DFT results

GGA-PBE run on TiCoGa5 [P4/mmm], neutral interstitial Ga, 28 atoms/cell finished: mean density of states in a window of roughly ±0.4 eV centred on E_F = 0.520 states/eV per atom
LAK run on Co3NiSi8 [Pm-3m] (remark: doubtful) finished: mean density of states in a window of roughly ±0.4 eV centred on E_F = 0.279 states/eV per atom
LDA run on Hg2Sb2Te5 [P-3m1], neutral Hg-on-Te antisite (next to 6 Hg), 36-atom cell finished: mean density of states in a window of roughly ±0.4 eV centred on E_F = 0.337 states/eV per atom
GGA-PBEsol run on MoP [P3m1], S substitutional on P, 1/18 substitution finished: mean density of states in a window of roughly ±0.4 eV centred on E_F = 0.396 states/eV per atom
GGA-PBEsol run on Mg10InAs [Amm2], neutral Mg vacancy (site 3 of 7), 36 atoms/cell finished: mean density of states in a window of roughly ±0.4 eV centred on E_F = 0.394 states/eV per atom
GGA-PBEsol run on Ta2WMoC4 [C2], S substitutional on C (next to 2 Mo, 3 Ta and 1 W), 1/12 substitution finished: mean density of states in a window of roughly ±0.4 eV centred on E_F = 0.432 states/eV per atom
PBE+D3(BJ) run on LiTi3Se6 [P-3m1], neutral Se vacancy (site 1 of 3), 30 atoms/cell finished: mean density of states in a window of roughly ±0.4 eV centred on E_F = 0.523 states/eV per atom
GGA-PBE run on AlB2-type TiB2 finished: mean density of states in a window of roughly ±0.4 eV centred on E_F = 0.135 states/eV per atom, free-carrier plasma energy averaged over all directions = 3.625 eV, Drude ħω_p (ab-plane component) = 3.714 eV, unscreened plasma frequency along c = 3.439 eV, directionally averaged resistivity–mean free path product = 22.19 10⁻¹⁶ Ω m², basal-plane ρλ = 20.42 10⁻¹⁶ Ω m²
r²SCAN run on half-Heusler MgCuSn, Cd substitutional on Mg, 1/8 substitution finished: mean density of states in a window of roughly ±0.4 eV centred on E_F = 0.310 states/eV per atom
RPBE run on CoPdTe4 [P2/m], neutral Pd vacancy, 24 atoms/cell finished: mean density of states in a window of roughly ±0.4 eV centred on E_F = 0.510 states/eV per atom
GGA-PBEsol run on WMoGe2Si2 [P4mm] finished: mean density of states in a window of roughly ±0.4 eV centred on E_F = 0.202 states/eV per atom
SCAN run on SrPdPtAs2 [Cmme], Co substitutional on Pt, 1/6 substitution finished: mean density of states in a window of roughly ±0.4 eV centred on E_F = 0.484 states/eV per atom
LDA run on CoNiAg2Cu4 [P4/nmm] finished: mean density of states in a window of roughly ±0.4 eV centred on E_F = 0.812 states/eV per atom, spin polarisation of the electronic states near the Fermi level = -46.04 %, maximum atom-resolved spin moment = 1.262 μ_B
optB88-vdW run on Ti2NbCN2 [Imm2], P substitutional on N (site 2 of 2), x_P = 10% finished: mean density of states in a window of roughly ±0.4 eV centred on E_F = 0.418 states/eV per atom
AM05 run on HfTaNb2N4 [P3m1], neutral Nb vacancy (site 2 of 2), 32 atoms/cell finished: mean density of states in a window of roughly ±0.4 eV centred on E_F = 0.293 states/eV per atom
PBE+D3 run on BiSb [Pm-3m] (remark: doubtful) finished: mean density of states in a window of roughly ±0.4 eV centred on E_F = 0.621 states/eV per atom
RPBE run on LaCu2Ge2 [I4/mmm], Al substitutional on Ge, x_Al = 25% finished: mean density of states in a window of roughly ±0.4 eV centred on E_F = 0.363 states/eV per atom
r²SCAN run on In5AlN2Sb4 [Pm], Ge substituting for In (site 3 of 5), 10% Ge finished: mean density of states in a window of roughly ±0.4 eV centred on E_F = 0.175 states/eV per atom
r²SCAN run on PtSTe [Cm], As substitutional on Te (site 2 of 3), 1/12 substitution finished: mean density of states in a window of roughly ±0.4 eV centred on E_F = 0.223 states/eV per atom
r²SCAN run on FeCo6Pt7 [P4/mmm] finished: mean density of states in a window of roughly ±0.4 eV centred on E_F = 0.795 states/eV per atom, spin polarisation of the electronic states near the Fermi level = -61.75 %, maximum atom-resolved spin moment = 3.260 μ_B
GGA-PBEsol run on GaAl5N5P [P3m1], Hg substituting for Al (site 2 of 5), 1 in 15 finished: mean density of states in a window of roughly ±0.4 eV centred on E_F = 0.029 states/eV per atom
SCAN run on Ti2HfCN2 [P3m1] finished: mean density of states in a window of roughly ±0.4 eV centred on E_F = 0.335 states/eV per atom
r²SCAN run on Sn5CGe4 [Imm2] finished: mean density of states in a window of roughly ±0.4 eV centred on E_F = 0.082 states/eV per atom
PBE+D3(BJ) run on Sn3C2Ge [P3m1], N substitutional on C (site 2 of 2), x_N = 25% finished: mean density of states in a window of roughly ±0.4 eV centred on E_F = 0.253 states/eV per atom
GGA-PBE run on SnPtSe4 [P-3m1] finished: mean density of states in a window of roughly ±0.4 eV centred on E_F = 0.218 states/eV per atom
r²SCAN run on tetragonal BaFe2As2 finished: mean density of states in a window of roughly ±0.4 eV centred on E_F = 0.740 states/eV per atom
GFN1-xTB (tight binding) run on NbMoSSe3 [P3m1], neutral Mo antisite on the Nb site, 24 atoms/cell (remark: doubtful: it relaxed to a cell whose proportions differ from the given one's by over 8%) finished: mean density of states in a window of roughly ±0.4 eV centred on E_F = 0.405 states/eV per atom
GGA-PBEsol run on WTi3Si2Ge2 [Pm], Sb substitutional on Si (next to 6 Si, 5 Ti and 1 W), 1/8 substitution finished: mean density of states in a window of roughly ±0.4 eV centred on E_F = 0.592 states/eV per atom
LDA run on TaNbAl10 [P312], Sn substitutional on Al (site 4 of 5), x_Sn = 2.5% (remark: doubtful) finished: mean density of states in a window of roughly ±0.4 eV centred on E_F = 0.426 states/eV per atom
rev-vdW-DF2 run on Ti2OSSe [P-6m2], neutral Ti vacancy (3-fold site), 30 atoms/cell finished: mean density of states in a window of roughly ±0.4 eV centred on E_F = 0.482 states/eV per atom
GGA-PBE run on WCr2P3 [P-6m2], neutral W antisite on the Cr site, 24 atoms/cell finished: mean density of states in a window of roughly ±0.4 eV centred on E_F = 0.522 states/eV per atom
GGA-PBE run on Li2ZnVO4 [P-6m2], neutral V vacancy, 32-atom cell (remark: doubtful) finished: mean density of states in a window of roughly ±0.4 eV centred on E_F = 0.215 states/eV per atom, spin polarisation of the electronic states near the Fermi level = 6.79 %